First-principles data

* slab model of the orthorhombic Pca21 HfO2 (101) surface (free-standing, 8 cation layers), top and bottom surfaces each with 3 adsorbed HF per 36 Å² cell, polar direction c: r2SCAN on r2SCAN+rVV10 geometries (remark: not checked against measurements; includes the effect of the field from its faces' net charge; it may have no barrier to the lower form; only metastable) slab energy in excess of the bulk crystal and free HF at 0 K, divided by the total area of both surfaces -0.688 J m-2, E_rel w.r.t. monoclinic P21/c bulk and HF(g) at 0 K -133.7 meV per cation